Simulation summary

transition-state theory on rev-vdW-DF2//r²SCAN+rVV10 (no better than guessing on published processes) gives the initial uptake of (cyclopentadienyl)tris(dimethylamido)hafnium after the inhibitor diethyl sulfide (100 Pa; a layer with a one-molecule gap in each cell wherever it stays) on bare Ru(0001) surface relative to amorphous HfO2 with 6.7 OH nm⁻² (precursor supplied at 10 Pa) (remark: this method missed its lab check on sticking probabilities; first steps on ideal surfaces, not a film's selectivity; one patch of a glass that a learned potential made; this approach missed its lab check on selectivity; uptake on Ru(0001) is rough) a decadic logarithm of the uptake rate ratio r(Ru(0001))/r(HfO2) at 150 °C of -0.8, a decadic logarithm of the uptake rate ratio r(Ru(0001))/r(HfO2) at 250 °C of -2.7 and a decadic logarithm of the uptake rate ratio r(Ru(0001))/r(HfO2) at 350 °C of -3.7.